Within DFT (r2SCAN), ZnInCrSe4 [Imma] is found to have a Bader partial charge averaged over Zn sites of 0.86 e, a Bader partial charge averaged over In sites of 1.27 e, a Bader partial charge averaged over Cr sites of 1.30 e and a Bader partial charge averaged over Se sites of -0.86 e.
CuAgZn [P4/nmm, No. 129] was studied in DFT (r2SCAN), where its single-crystal elastic constant C11 equals 139 GPa, its single-crystal elastic constant C12 equals 109 GPa, its single-crystal elastic constant C13 equals 114 GPa, its single-crystal elastic constant C33 equals 131 GPa, its single-crystal elastic constant C44 equals 68.7 GPa and its single-crystal elastic constant C66 equals 71.1 GPa.
PdPtIn [C2/m] was studied in DFT (r2SCAN), where its ratio of absorption cross-section to particle volume for a small sphere suspended in water at wavelengths of 400 to 700 nm equals 18 μm²/μm³ and its ratio of absorption cross-section to particle volume for a small sphere suspended in water at wavelengths of 700 to 1350 nm equals 5.1 μm²/μm³.
Within r2SCAN+rVV10, CH3Cl3Sn [Pnma, No. 62] is found to have an occupied H 1s band centre relative to the VBM of -5.61 eV, a chlorine 3p occupation number per atom of 5.4 and an occupied Cl 3p band centre relative to the VBM of -1.23 eV.
Within DFT (r2SCAN), Sc6CoSn2 [P-62m, No. 189] is found to have a CIELAB lightness L* of 73, a CIELAB a* (+ red, − green) of 1, a CIE b* of 3 and a metric chroma C*ab of 3.
luzonite-type In3GaAs4 [P-43m] was studied in r2SCAN+rVV10, where its B/G equals 1.97, its longitudinal sound velocity equals 4.36 km/s, its speed of sound (transverse waves) equals 2.40 km/s, its Debye sound velocity vD equals 2.67 km/s, its θ_Debye equals 266 K and its κph,min equals 0.57 W/m-K.
Within r2SCAN+rVV10, Y2Sb2O [C2/m, No. 12] is found to have a DOS at EF with SOC of 0.18 per eV per atom.
Within DFT (r2SCAN), ScGa5 [Cmmm, No. 65] is found to have a first-neighbor distance r(Ga–Ga) of 2.83 angstrom and a shortest Sc–Ga distance of 2.83 angstrom.
Y3Mg3PdCuAu [P-6, No. 174] was studied in DFT (r2SCAN), where its spectral width of the indefinite-permittivity range equals 0.00 eV and its mean interband ε″ (800–2500 nm) equals 39.
BaAsSe2F [P-1, No. 2] was studied in r2SCAN+rVV10, where its first-order pressure coefficient of the electronic gap equals -134 meV/GPa, its theoretical ∂Eg/∂(ln V) equals 3.02 eV and its bulk modulus equals 22.5 GPa.
ZrNiPdAl [P-3m1] was studied in DFT (r2SCAN), where its aluminum 3p occupation number per atom equals 2.4 and its barycentre of the filled part of the Al 3p band referenced to the Fermi energy equals -3.04 eV.
Within DFT (r2SCAN), Zr3NiRhIrAl3 [P-6, No. 174] is found to have a zirconium 4d occupation number per atom of 3.0, a barycentre of the filled part of the Zr 4d band referenced to the Fermi energy of -2.63 eV, a nickel 3d occupation number per atom of 8.9, a barycentre of the filled part of the Ni 3d band referenced to the Fermi energy of -2.29 eV, a rhodium 4d occupation number per atom of 8.3 and a barycentre of the filled part of the Rh 4d band referenced to the Fermi energy of -3.07 eV.
Within DFT (r2SCAN), the 99Ru Mössbauer spectrum of Ba2Ru2Ge2N [C2/m] is found to have a chemical isomer shift of Ru relative to ruthenium metal of -0.21 mm/s, a Mössbauer quadrupole coupling of ruthenium of 0.10 mm/s, a Vzz at the Ru nucleus of 1.31 ×10²¹ V/m² and a quadrupole asymmetry parameter for ruthenium of 0.85.
Within r2SCAN+U, Tb2NiMnO6 [P21/c, No. 14] is found to have a single-crystal elastic constant C11 of 298 GPa, a single-crystal elastic constant C12 of 156 GPa, a single-crystal elastic constant C13 of 128 GPa, a single-crystal elastic constant C22 of 292 GPa, a single-crystal elastic constant C23 of 140 GPa and a single-crystal elastic constant C33 of 325 GPa.
Within DFT (r2SCAN), CdMnPoO6 [P-31c, No. 163] is found to have a density of states effective mass for electrons of 0.56 m_0, a NC (300 K) of 1e+19 per cm³, an energy separation to the next conduction band of the same spin of 0.28 eV, an effective mass (holes) of 3.9 m_0, a mdh* of 4.6 m_0 and an effective density of states for holes at T = 300 K of 2.4e+20 per cm³.
Ca3Ni8Cu [R3m, No. 160] was studied in DFT (r2SCAN), where its plasma frequency ωp equals 2.68 eV, its r.m.s. Fermi speed equals 2.37 ×10⁵ m/s, its resistivity–mean free path product (ρλ) equals 19.2 ×10⁻¹⁶ Ω m², its minimum plasma frequency equals 2.31 eV, its largest principal plasma frequency equals 2.84 eV and its figure of merit ρλ along the optimal transport axis equals 17.2 ×10⁻¹⁶ Ω m².